Simulation summary

Compound; Symmetry; Method; Remark; Result
Nb2LuHoC4; Imma, no. 74; r2SCAN; 4f moments left out; net spin moment 0.00 μB/atom
ZrSeS; P3m1, no. 156; HSE06+D3; -; cell volume per atom 22.6 Å^3/atom